First-principles data

Formula  Space group  System  Method  Remark  Result
C10H14B2CdCl4N2O4  P-1  H vacancy, site 2i at 0.47 0.52 0.9, in equilibrium with the phases into which the crystal would decompose  r²SCAN+rVV10 with HSE06 band edges  -  formation energy with Fermi level at valence band top (charge +1) -0.35 eV; formation energy with Fermi level at valence band top (charge -1) 5.46 eV
elemental silicon  -  Bi–F defect pair (Bi_Si–Fᵢ)  r2SCAN meta-GGA  -  binding energy (positive if they attract) (Bi_Si(+1) + F_i(+1) → Bi_Si–F_i(+2)) -0.47 eV; binding energy (positive if they attract) (Bi_Si(+1) + F_i(-1) → Bi_Si–F_i(0)) 0.87 eV
tetragonal ordered Cd₀.₂₅Zn₀.₇₅Se  No. 115  hole trapped by its own lattice distortion  r²SCAN+rVV10  no self-trapped carrier was found  trapping energy 0.00 eV
Zr₃AlC₂ MAX phase  -  -  r2SCAN meta-GGA  -  formation energy -0.9 eV per atom
A-lanthanum sesquioxide  -  Y–vacancy defect pair (YLa–VLa)  HSE06 hybrid DFT  the host may rearrange around Y_La–v_La(0); the host may rearrange around v_La(0)  binding energy (positive if they attract) (Fermi level at the host's own trapped hole's level) 0.10 eV; binding energy (positive if they attract) (between neutral defects) 0.24 eV
cubic Cd₃BeS₄  No. 215  substitutional Ni on the Cd site (NiCd)  r²SCAN with HSE06 band edges  -  zero phonon line (electron capture at charge +1) 2.28 eV; relaxation energy (electron capture at charge +1) 0.49 eV; mean phonon energy (electron capture at charge +1) 22 meV; lower bound on the Huang Rhys factor (electron capture at charge +1) 21.9; classical barrier to nonradiative capture (electron capture at charge +1) 1.61 eV; emission peak if radiative (electron capture at charge +1) 1.79 eV
beta-barium aluminum pentafluoride  -  F vacancy (VF), crystallographic site 4e, x/a = 0.43, y/b = 0.62, z/c = 0.45  r²SCAN with HSE06 band edges  -  zero phonon line (hole capture at charge 0) 7.41 eV; relaxation energy (hole capture at charge 0) 2.44 eV; mean phonon energy (hole capture at charge 0) 51 meV; lower bound on the Huang Rhys factor (hole capture at charge 0) 48.0; classical barrier to nonradiative capture (hole capture at charge 0) 2.53 eV; emission peak if radiative (hole capture at charge 0) 4.97 eV
orthorhombic Ba₂VN₃  No. 64  (001) surface plane, outermost layer N, subsurface Ba, from the bulk band edges  HSE06 hybrid DFT  -  ionization energy 3.9 eV
Nb2Co21B6  Fm-3m  (111) surface, ending in 3 Co over 3 Co and 3 B  r2SCAN meta-GGA  -  moment within spheres of topmost atoms (Co) 1.61 μB
trigonal CsTa₃O₆(SeO₃)₂  No. 164  Ta vacancy (VTa), 2d (1/3, 2/3, z) with z = 0.3, growth limit where the defect's ΔHf is lowest  r²SCAN with HSE06 band edges  -  formation energy with Fermi level in mid gap 3.94 eV
RbLiHfS3  Cmcm  Rb vacancy  r²SCAN with HSE06 band edges  further charges may be stable  emission width at 300 K (electron capture at charge 0) 0.59 eV
SnRuS  P21/c  (010) surface, ending in SnS over Ru  r2SCAN meta-GGA  -  work function 4.5 eV
Bi₀.₇₅Sb₀.₂₅  No. 166  random substitutional alloy  r²SCAN+rVV10  -  mixing energy 2.8 meV/atom; interaction parameter 0.015 eV per shared site; density 9.02 g/cm³; volume above Vegard's law 0.6 %
GaAl2N3  Cm  Ga vacancy, site 2a at 0.33 0 0.66  r²SCAN with HSE06 band edges  -  transition level above valence band (0/-1) 1.98 eV; transition level below conduction band (0/-1) 2.70 eV; transition level above valence band (-2/-3) 3.12 eV; transition level below conduction band (-2/-3) 1.57 eV
monoclinic SrAl₂GeO₆  No. 15  substitutional F on the O site (FO), Wyckoff site 8f, x = 0.18, y = 0.02, z = 0.08, optimal growth conditions for forming this defect  r²SCAN with HSE06 band edges  further charges may be stable  formation energy with Fermi level in mid gap 0.90 eV
orthorhombic Si₂(CN₂)N₂  No. 41  Si vacancy (VSi)  HSE06 hybrid DFT  -  transition level above valence band (+2/+1) 1.09 eV; transition level below conduction band (+2/+1) 4.71 eV; transition level above valence band (+1/0) 2.18 eV; transition level below conduction band (+1/0) 3.61 eV; transition level above valence band (0/-2) 2.73 eV; transition level below conduction band (0/-2) 3.07 eV
Cu2ZnSnS4  Pmn21  N on S's site, site 2a at 0 0.67 0.38  r²SCAN with HSE06 band edges  further charges may be stable  transition level above valence band (0/-1) 0.47 eV; transition level below conduction band (0/-1) 0.75 eV
monoclinic HfO2  P21/c  Sc on Hf's site next to Sr on Hf's site  HSE06 hybrid DFT  the host may rearrange around Sc_Hf–Sr_Hf(0); the host may rearrange around Sc_Hf–Sr_Hf(-1)  transition level above valence band (0/-1) 0.91 eV; transition level below conduction band (0/-1) 4.78 eV
α-mercury diiodide  No. 137  (001) surface plane, outermost layer I, subsurface Hg  r²SCAN+rVV10  -  surface energy 0.1 J/m²
PbFCl-type neodymium oxide chloride  -  native Nd interstitial (Ndᵢ)  r²SCAN with HSE06 band edges  -  emission width at 300 K (hole capture at charge +2) 0.53 eV
trigonal BiSiTe₃  No. 162  Si vacancy (VSi), Δμ at the growth limit of lowest defect ΔHf  r²SCAN+rVV10 with HSE06 band edges  further charges may be stable  formation energy with Fermi level in mid gap 0.66 eV
monoclinic C₄H₂Cl₂N₄O₂  No. 15  Cl vacancy (VCl), Wyckoff position 8f (0.16, 0.24, 0.36), chemical potentials set by the host's decomposition products  r²SCAN+rVV10 with HSE06 band edges  further charges may be stable  formation energy with Fermi level in mid gap 2.60 eV
anatase titanium(IV) oxide  No. 141  interstitial Fe atom (Feᵢ)  HSE06 hybrid DFT  further charges may be stable  transition level above valence band (+4/+3) 1.24 eV; transition level below conduction band (+4/+3) 2.44 eV; transition level above valence band (+3/+2) 2.64 eV; transition level below conduction band (+3/+2) 1.04 eV; transition level above valence band (+2/+1) 3.62 eV; transition level below conduction band (+2/+1) 0.06 eV
trigonal Rb₂TbYO₄  No. 164  -  r2SCAN meta-GGA  4f levels left out  calculated least direct gap 4.50 eV